Computed values

pristine Mo(110), surface Mo atom (bonded to 10 Mo, and to F of the adsorbate; level with the adsorbate-free surface's top heavy atom; one of 3 alike) beside reacted CF2 (split into CF (on Mo) and F (on Mo)), coverage 0.89 per nm² by r2SCAN+rVV10 (remark: other products may be lower) -> min. Mo-Mo bond distance 2.67 Å, longest Mo–Mo bond length 3.18 Å, molybdenum–fluorine bond distance to the adsorbate 2.29 Å
SiMe3(NHSiMe3) adsorbed on amorphous InGaZnO4 with 6.9 OH per nm², coverage 0.86 per nm², intact by RPBE-D3//r2SCAN+rVV10 (remark: not checked against measurements; one small patch, and a learned potential made the glass; the surface is metastable, as it has a lower form) -> ΔE_ads (negative means binding) -1.27 eV
In3AlAs4 (space group P-43m), Ru on In's site, an ordered alloy by DD-RSH-CAM (remark: a lower state may be missing; a further charge may be stable) -> highest stable charge q 1 e, q_min (lowest stable charge state) -1 e
vacancy-compensated Mg-substituted B1-Al0.75Sc0.25N (dopant cation fraction 12.5%, 4.17% of N sites empty), stress-free, one quasi-random Al30Sc12Mg6N46 cell by HSE06 on r2SCAN+rVV10 geometries (remark: this method missed its lab check) -> computed E_gap (counting any defect levels) 1.9 eV
amorphous multicomponent oxide with In, Ga and Zn cations in a mole ratio of 4:2:3, O atom (bonded to 2 In, 1 Ga and 1 Zn; 2.28 Å from the defect) at an O vacancy holding one H (charge -1; as H on metal; the missing O was bonded to 2 In and 2 Zn; nearest metals Zn at 1.8 Å, Zn at 1.9 Å, In at 2.1 Å, In at 2.5 Å and Zn at 3.6 Å) by HSE06 on r2SCAN geometries (remark: such values missed their lab check; a learned potential made the glass; it may ionize in a larger cell; metals trap two of the electrons, and in HSE06 such forms are almost never as stable as charge +1) -> ¹⁷O QCC (C_Q) 1.24 MHz
Si dangling bond (backed by two Si and one O) with B in place of the Si near the interface of La-doped HfO2/SiO2 on Si(001), 0.4 Å into the Si from interface 4, the lower (001) face of Si against SiO2 by r²SCAN (remark: one site in one model; not checked against measurements) -> passivation reaction energy (negative if exothermic) exchanging atoms with α-rhombohedral B and Si (Fermi level at mid-gap of Si) -0.10 eV
dissociation of adsorbed SiN into adsorbed N and Si on Al-terminated Al3Ta(110) by harmonic transition-state theory on optB88-vdW//rev-vdW-DF2 (remark: the same calculation in rev-vdW-DF2 missed its lab check on barriers; a lower minimum than the products' lies just after the saddle) -> 300 °C reverse rate constant per site at unit coverages, log10(k/s⁻¹) 12.5
gas-phase ion-pair dissociation e⁻ + IrCl(CO)2 → Ir(CO)2⁺ + Cl⁻ + e⁻ by r2SCAN-D4//ωB97X-D3(BJ) (remark: not checked against measurements; a ground state's spin is unsure) -> minimum energy thermochemically required for the reaction at 0 K 9.12 eV
polar orthorhombic (Pca2_1) ZrO2, La on 6.25% of cation sites, Ge on 3.12% of cation sites, compensating O vacancies on 1.56% of O sites, stress-free, one quasi-random Zr29La2GeO63 cell by r2SCAN+rVV10 -> cell volume normalized per cation site 34.60 Å3, average anion off-centering along the polar direction, relative to the fluorite sites 0.232 Å
native copper oxide modeled as Cu2O(100) with 5.6 bridging OH nm⁻², reaction O-H* + HfCp2Cl2 → O-Hf(C5H5)2Cl* + HCl (HfCp2Cl2 = dichlorobis(cyclopentadienyl)hafnium), 1.43 nm² cell by rev-vdW-DF2//r2SCAN+rVV10 (remark: not checked against measurements) -> ΔEr for forming the adsorbed products from the non-interacting reactants -0.42 eV, ΔE, separated reactants → separated products -0.16 eV, ΔEr for non-interacting reactants going to non-interacting products, with the surface annealed -0.34 eV, by-product desorption energy 0.25 eV
SiF* + * → F* + Si* on Si-terminated tetragonal MoSi2(112), with * a surface site by harmonic transition-state theory on rev-vdW-DF2 (remark: this method missed its lab check on barriers; the surface itself rearranges) -> base-10 logarithm of the forward reaction rate constant in s⁻¹ at 200 °C 6.2, base-10 logarithm of the forward reaction rate constant in s⁻¹ at 300 °C 7.4, base-10 logarithm of the forward reaction rate constant in s⁻¹ at 400 °C 8.2, 300 °C reverse rate constant per site at unit coverages, log10(k/s⁻¹) 1.7
Hf0.5Zr0.5O2:Ti (Pca2₁, Ti on 9.38% of cation sites), stress-free, one quasi-random Zr15Hf14Ti3O64 cell, lowest unconstrained path found for polarization reversal in 32 formula units by DFT-LDA (remark: not checked against measurements; may be too low; the saddle is unconfirmed) -> ferroelectric switching energy barrier 35.0 meV per formula unit
HfO2 in the tetragonal P42/nmc structure with Pb replacing 3.12% of the cations, charge-balanced by vacancies on 1.56% of the O sites, stress-free, one quasi-random Hf31PbO63 cell by r2SCAN+rVV10 (remark: the tetragonal cell is distorted, and is tetragonal only on average) -> average Born effective charge of Pb 3.37 e, average Born effective charge of Hf 5.24 e, average Born effective charge of O -2.63 e
amorphous multicomponent oxide with In, Ga and Zn cations in a mole ratio of 2:2:1, In atom (neighbours O at 2.02, 2.07, 2.09, 2.23 and 2.37 Å; nearest metal Ga at 3.28 Å; 2.66 Å from the defect) at interstitial H (charge +1; as a hydroxyl; nearest metals Ga at 2.4 Å, In at 2.6 Å, In at 2.7 Å, In at 3.0 Å and Ga at 3.3 Å) by r²SCAN (remark: such values missed their lab check, which had only other elements; a learned potential made the glass; includes a lasting rearrangement of the glass) -> indium-115 quadrupolar coupling C_Q -305 MHz, asymmetry parameter η of the electric field gradient tensor 0.87
a-Si3N4 with 4.3 NH2/nm² and 4.3 NH/nm², reaction C3H7Cl2Si* + H2O → C3H8Cl2OSi + H* at a full inhibitor layer of trichloro(propyl)silane (bound by Si(nPr)Cl3 + H* → SiC3H7Cl2* + HCl; 2.6 per nm²), 1.16 nm² cell by rev-vdW-DF2//r2SCAN+rVV10 (remark: r2SCAN+rVV10 missed its lab check on layers' densities and losses; a higher saddle may lie on the way; its edge-sharing tetrahedra may be unusually reactive; one patch of a glass that a learned potential made; the slab has a lower form) -> activation energy Ea referenced to the adsorbed state 1.11 eV, apparent barrier (transition state vs. separated reactants) 0.80 eV
Ti(NH2)F* dissociation into TiF* and NH2* on the N/Ti-terminated TiN(100) surface by harmonic transition-state theory on optB88-vdW//rev-vdW-DF2 (remark: the same calculation in rev-vdW-DF2 missed its lab check on barriers; the saddle is mainly another motion than the bond's breaking) -> base-10 logarithm of the forward reaction rate constant in s⁻¹ at 200 °C -6.3, base-10 logarithm of the forward reaction rate constant in s⁻¹ at 300 °C -2.8, base-10 logarithm of the forward reaction rate constant in s⁻¹ at 400 °C -0.4, 300 °C reverse rate constant per site at unit coverages, log10(k/s⁻¹) 12.7
wz-Al0.67Sc0.33N with a cation-site Ga concentration of 16.7%, (0001) film at -3% biaxial strain, one quasi-random Al24Sc16Ga8N48 cell by GGA-PBEsol (remark: not checked against measurements) -> a-axis lattice constant 3.175 Å, lattice constant c 5.215 Å
low-cristobalite SiO2(101) (single-silanol coverage: 4.9 nm⁻²), band of the Si-O stretch of OH bonded to Si (mixed with the motion of the slab's own bonds; 2 modes per cell) at the reacting site after the step Hf-O-H* + SiCl4 → Hf-O-SiCl3* + HCl (earlier: HfCl4 binds at O-H and loses Cl as HCl, then H2O replaces the grafted group's Cl with OH, releasing HCl (three times)), 1.6 nm² cell by GGA-PBEsol (remark: the product may have lower forms) -> average interatomic distance in the bonds that stretch 1.623 Å
silicon (001) (clean, 2x1 reconstruction), band of the Si-H stretch of SiH bonded to two Cl and Ge (one mode per cell) at the reacting site after the step SiH2Cl2(g) → SiHCl2* + H* (at the two atoms of one dimer (bare Ge and bare Ge)), 2.4 nm² cell by rev-vdW-DF2 (remark: not checked against measurements; the product may have lower forms) -> absolute IR intensity A per cell (E-field perpendicular to the surface) 0.2 km/mol
C2H2 adsorbed on the Al/Sc termination of Al3Sc(111) by r2SCAN+rVV10//rev-vdW-DF2 (remark: the same calculation in rev-vdW-DF2 missed its lab check on binding energies) -> Gibbs free energy change on adsorption (harmonic) at 200 °C and 10 Pa -1.29 eV, Gibbs free energy change on adsorption (harmonic) at 300 °C and 10 Pa -1.03 eV, Gibbs free energy change on adsorption (harmonic) at 400 °C and 10 Pa -0.78 eV
bare AlN(10-10), surface Al atom (bonded to 3 N, and to Cl of the adsorbate; 0.1 Å above the adsorbate-free surface's top heavy atom) beside reacted MoO2Cl2 (split into ClMoO2 (on Al and N) and Cl (on Al)), coverage 1.08 per nm² by r2SCAN ΔSCF on r2SCAN+rVV10 geometries (remark: its lab check passed, but had no case like this; other products may be lower) -> EB(Al 2p3/2) − EB(substrate Al 2p3/2) -0.05 eV, Al 2p3/2 XPS shift due to initial-state effects, measured from the substrate's own peak -0.21 eV, relaxation contribution to the Al 2p3/2 chemical shift with respect to the substrate peak 0.16 eV
free-standing (111) slab of polar orthorhombic (Pca21) Hf0.5Zr0.5O2 with 5 cation layers, polar axis c, Hf and Zr in alternate planes, with 2 × (F⁻ added on the positive face and O replaced by F on the negative face) per 45 Å² cell by one-shot HSE06 on r2SCAN+rVV10 orbitals and geometries (remark: not checked against measurements; includes the effect of the field from its faces' net charge; it may have no barrier to the lower form; only metastable) -> slab excess energy over the bulk crystal and isolated HF and H2O at 0 K, divided by the combined area of both faces 0.486 J/m², formation energy relative to bulk monoclinic P21/c and gas-phase HF and H2O at 0 K 203.7 meV per cation, energy of reaction of HF with the clean slab to give surface charges and H2O, per charge pair (negative if downhill) -2.294 eV
orthorhombic (Pca2_1) Hf0.5Zr0.5O2(001) ferroelectric capacitor with Ti-terminated TiN(111) electrodes at zero bias, 8 cation planes thick, ordered alloy, rock-salt TiN strained to fit the film, abrupt single-domain model, polarization counted from cubic fluorite, with 1/6 O added for each outermost cation at its top interface by TASK on r2SCAN+rVV10 geometries (remark: not checked against measurements; sensitive to spin; such voltages were far off in lab checks, mostly with the wrong sign) -> Vbi at D = 0 (top electron barrier minus bottom) 0.15 V
hydroxylated bixbyite In2O3(111), with 3.4 bridging OH per nm², band of the antisymmetric C-H stretch of CH3 bonded to Si (6 modes per cell) at the reacting site after the step O-H* + SiMe3(NMe2) → O-SiMe3* + HNMe2, 1.8 nm² cell by GGA-PBEsol (remark: not checked against measurements; the product may have lower forms) -> absolute IR intensity A per cell (E-field perpendicular to the surface) 20 km/mol